DFT results

## orthorhombic AlIn4P4Sb (Imm2), (001) in-plane biaxial strain of +3%, no out-of-plane cell relaxation
HSE results
remark: doubtful
absorption index k at 589 nm: 0.393

## Ag2Bi2ZrO4Se2 (I4/mmm), -1.5% biaxial strain in the (001) plane
r²SCAN results
remark: doubtful
absorption index k at 589 nm: 0.862